Q: What does harmonic transition-state theory on r2SCAN+rVV10//rev-vdW-DF2 give for the elementary step CH3CH2C(C)O* + * → CH3CHC(C)O* + H* on Ru(10-15) (remark: the same calculation in rev-vdW-DF2 missed its lab check on barriers)?
A: The log10(k1/s⁻¹), forward step, T = 200 °C is 9.6, the log10(k1/s⁻¹), forward step, T = 300 °C is 10.2, the log10(k1/s⁻¹), forward step, T = 400 °C is 10.5 and the log10 of the reverse rate constant in s⁻¹ at 300 °C, per site at unit coverages is 5.8.

Q: What does a collision-limit estimate on PBE0-D3(BJ) give for the gas-phase reaction AsI3 → AsI2 + I (remark: not checked against measurements)?
A: The log10 of the upper limit to the high-pressure-limit rate constant (s⁻¹) at 200 °C is -3.3, the log10 of the upper limit to the high-pressure-limit rate constant (s⁻¹) at 300 °C is 0.3 and the log10 of the upper limit to the high-pressure-limit rate constant (s⁻¹) at 400 °C is 2.7.

Task: estimate the PBE0-D3(BJ)/SMD//B3LYP-D4 result for the oxidation of the Si–H bond in the SiGe cluster model Si(GeH3)(SiH3)(OH)–H by H2O2 in aqueous solution (3 additional explicit water molecules, 1 M etchant, stepwise oxidation, alternative to the lowest pathway found) (remark: this method missed its lab check).
Answer: activation free energy at 25 °C (largest rise from the reactants or any earlier minimum) 118.6 kJ mol⁻¹

Q: What does ωB97X-D3(BJ) give for an intermediate of the gas-phase protolysis PtCl2(CO)2 + CH3OH → Pt(CH3O)Cl(CO)2 + HCl (singlet, whose only reacting bonds are the old H-O and the new Pt-O)?
A: The platinum–chlorine distance for the bond that the reaction cleaves is 3.30 angstrom, the MBO(Pt–Cl) for the bond broken during the reaction is 0.06, the hydrogen–oxygen distance for the bond that the reaction cleaves is 1.00 angstrom, the MBO(H–O) for the bond broken during the reaction is 0.82, the r_Pt–O (bond formed during the reaction) is 2.10 angstrom and the platinum-oxygen bond order from Mayer analysis for the bond that the reaction forms is 0.42.

Task: estimate the r2SCAN result for interstitial N diffusion in Pd [Fm-3m, cubic] (remark: this method missed its lab check on diffusivities; run without spin, though r2SCAN would give the crystal moments).
Answer: activation barrier for 3D migration neglecting zero-point vibrational energy 0.98 eV and migration energy for three-dimensional diffusion including zero-point energy 0.97 eV

Task: estimate the r2SCAN+rVV10 result for interstitial B in cristobalite-like GeSe2 [I-42d] (remark: the spin is unsure; a lower state may be missing; the guest may have taken a host atom's site).
Answer: no. of unpaired electrons for defect charge +2 1, no. of unpaired electrons for defect charge +1 0.0 and m_loc(B), q = +2, PAW-sphere projection -0.01 μB

Q: What does rev-vdW-DF2 give for carbon substituted for one ruthenium atom 0.2 Å beneath the CsCl-type RuSi(110) surface terminated by both ruthenium and silicon (off-site relaxation of C) (remark: this method missed its lab check on pure metals)?
A: The substitution energy of C for Ru (C referenced to gas-phase CH4 minus 2 H2, Ru to solid Ru) is 3.50 eV and the energy of the impurity at this site relative to the same kind of site 4.2 Å deep (negative means more stable here) is -1.41 eV.

Q: What does rev-vdW-DF2 give for Si(CH3)2(OH)* → Si(CH3)2* + OH* on W(110)?
A: The breaking Si-O bond distance at the TS is 2.54 angstrom, the magnitude of the imaginary frequency at the transition state in the rigid-slab approximation is 152 cm-1, the q_ads(TS), net Bader charge is -0.61 e and the E_ZPE(TS) − E_ZPE(IS) is -0.05 eV.

Q: What does r2SCAN-D4//ωB97X-D3(BJ) give for the Cl⁻ + Te channel in DEA to gaseous TeCl (remark: not checked against measurements)?
A: The thermochemical threshold Eth(0 K) is -0.85 eV.

Q: What does r2SCAN-D4//ωB97X-D3(BJ) give for the gas-phase dissociative electron attachment e⁻ + LuOF → LuF + O⁻ (remark: not checked against measurements)?
A: The thermochemical threshold Eth(0 K) is 4.17 eV.

Task: estimate the rev-vdW-DF2 result for the reaction tmeda* → CH3N(CH3)CH2CHN(CH3)CH3* + H* on Al/Co-terminated CoAl(110) (tmeda: tetramethylethylenediamine) (remark: not checked against measurements).
Answer: reaction energy relative to isolated adsorbed species, without coadsorbate interactions -0.57 eV

Task: estimate the r2SCAN+rVV10 result for an F atom (in CHF2; bonded to C; one of 2 alike) of reacted CF2 (turned into CHF2 (with H from the slab, on O)) on Si(100)-(2×1) with every dimer capped by one OH and one H, the OH groups aligned on one side of the row (surface concentration Γ = 0.85 nm⁻²) (remark: other products may be lower).
Answer: bond distance R(F–C) 1.37 angstrom and vertical position with respect to the top non-H surface atom prior to adsorption 1.2 angstrom

Task: estimate the RPBE on r2SCAN geometries result for interstitial Sn in amorphous TaC (optimized from starting points in the largest free-volume pockets, avg. over sites) (remark: the same calculation in r2SCAN missed its lab check; a learned potential made the glass; the glass settled further at some sites; some hops don't start from their lowest state; single hops understate the barrier to diffusion).
Answer: lowest hopping barrier (single jump) 2.19 eV and saddle-point energy of the lowest-barrier hop relative to bulk Sn 3.70 eV

Q: What does ωB97M-V//ωB97X-D3(BJ) give for the gas-phase dissociation TiCl2(OtBu)⁻ → TiCl(OtBu) + Cl⁻ (remark: not checked against measurements)?
A: The fragmentation energy at 0 K is 2.51 eV.

Q: What does r2SCAN+rVV10 give for the reaction 1/2 H2(g) → H(surface) on initially clean TiN(100) after adsorption of 16.8 H atoms per nm² (surface unit cell of 0.71 nm²) (remark: not checked against measurements; a rebuilt layer, which a real surface needn't reach)?
A: The mean energy of reaction for building up this coverage from zero is 0.01 eV and the coverage-averaged reaction energy, 11.2 nm⁻² → this coverage is -0.09 eV.

Task: estimate the r2SCAN ΔSCF on r2SCAN+rVV10 geometries result for a Cl atom (bonded to Si, and to Ir of the surface) of intact adsorbed SiMe3Cl on adsorbate-free Ir(111) (surface concentration Γ = 0.98 nm⁻²) (remark: not checked against measurements; at best metastable, as a reacted form is lower).
Answer: core-level Cl 2p3/2 binding-energy shift (relative to Cl bonded to Si in gaseous SiMe3Cl, after adding the adsorbate-free surface's work function) -0.50 eV, initial-state part of the Cl 2p3/2 shift (relative to Cl bonded to Si in gaseous SiMe3Cl, after adding the adsorbate-free surface's work function) 2.15 eV and final-state (screening) part of the Cl 2p3/2 shift (relative to Cl bonded to Si in gaseous SiMe3Cl, after adding the adsorbate-free surface's work function) -2.65 eV

Q: What does r2SCAN+rVV10 give for H dopant on the O site at the 180° (010) domain wall in orthorhombic Pca2_1 HfO2 (tetragonal motif maintained across the boundary, polar layers not offset, defect with charge +1 at (0.25, 0.25, 0.25) in the paraelectric parent cell, O site in 4-fold coordination, 53 Å² of boundary per defect)?
A: The shortest bond length of H at its most favourable position at the domain wall is 2.02 angstrom, the net Bader charge of H at its preferred position at the wall is -0.64 e, the shortest H bond length in the preferred domain is 2.10 angstrom and the Bader charge of H in its preferred domain is -0.65 e.

Task: estimate the r2SCAN result for S on O's site next to a vacancy of Si in α-quartz SiO2 [P3221] (charge -2) (remark: such values missed their lab check).
Answer: initial-state shift in O 1s core-electron binding energy (ΔCEBE) from its perfect-crystal value, for a single atom 5.0 Å from the defect center -1.19 eV

Task: estimate the HSE06 result for a vacant Ge site (Va_Ge) in α-quartz GeO2 [P3121, trigonal] (charge -3, spin 1/2, about C1 symmetry, nucleus: Ge with 4 O at 1.73 to 1.74 Å, 4.46 Å from the atom with the most spin) (remark: this charge is never the stable one; the isotropic part lacks core polarization).
Answer: isotropic ⁷³Ge hyperfine constant 0.84 MHz and uniaxial part (A∥ − A_iso)/2 of the Ge-73 hyperfine tensor 0.04 MHz

Q: What does r2SCAN give for an O atom (bonded to 2 In and 1 Zn at 1.89 to 2.09 Å) in amorphous In-Zn oxide (In:Zn = 2:1) (defect-free, quenched sample 2) (remark: such values missed their lab check; a learned potential made the glass)?
A: The ¹⁷O NMR quadrupolar coupling parameter C_Q is 5.17 MHz and the asymmetry parameter η of the electric field gradient tensor is 0.16.

Q: What does PBE0-D3(BJ)/SMD//B3LYP-D4 give for OH⁻-induced splitting of InCl2(H2O)-SbH2 (InSb model cluster) at its In–Sb bond under aqueous conditions (3 further explicit waters, etchant at 1 mol/L, an alternative to the lowest path found, hydrolysis) (remark: this method missed its lab check; the metal has fewer neighbors than in many solids, so may react far more easily than its film; the metal may hold too few waters; ωB97M-V's barriers on metals are below measured ones)?
A: The activation free energy at 25 °C (largest rise from the reactants or any earlier minimum) is 145.3 kJ mol⁻¹.

Task: estimate the transition-state theory on rev-vdW-DF2//r2SCAN+rVV10 result for the reaction N-[C4H8O]* + Hf(OtBu)4 → N-Hf(OtBu)3* + [C4H8O]OtBu* (Hf(OtBu)4 = tetrakis(tert-butoxo)hafnium) at a full inhibitor layer of butanal (bound by butanal → C4H8O*; 0.9 per nm²) on amorphous Si3N4 with 4.3 NH2 and 4.3 NH per nm² (1.16 nm² cell, gas at 10 Pa) (remark: not checked against measurements; a higher saddle may lie on the way; an unconfirmed saddle; crowded by its periodic images; its edge-sharing tetrahedra may be unusually reactive; one patch of a glass that a learned potential made; the slab has a lower form; with estimated vibrations).
Answer: log10 of the first-order rate constant for reaction of the adsorbed species, in s⁻¹, at 250 °C -15.3

Task: estimate the unimolecular rate theory on ωB97M-V//PBE0-D3(BJ) result for gaseous CH3Cl (10 Pa in N2 diluent (100 Pa)) (remark: this method missed its lab check on main-group rates).
Answer: log10(k_max / s⁻¹) for total one-step unimolecular decomposition at 100 °C, with k_max an upper bound -36.1, log10(k_max / s⁻¹) for total one-step unimolecular decomposition at 200 °C, with k_max an upper bound -25.8, log10(k_max / s⁻¹) for total one-step unimolecular decomposition at 300 °C, with k_max an upper bound -19.2 and log10(k_max / s⁻¹) for total one-step unimolecular decomposition at 400 °C, with k_max an upper bound -14.5

Task: estimate the LAK on r2SCAN geometries result for a Ga atom (bonded to 4 O; 2.77 Å from the defect) at an O vacancy (charge +2; the missing O was bonded to 1 Ga and 3 Zn; nearest metals Zn at 1.9 Å, Zn at 2.4 Å, Ga at 2.8 Å, Zn at 3.0 Å and Zn at 3.1 Å) in amorphous In-Ga-Zn oxide (In:Ga:Zn = 1:3:6) (remark: such values missed their lab check; a learned potential made the glass; the sign means little, as η is near 1).
Answer: C_Q (e²qQ/h) of ⁷¹Ga -10.4 MHz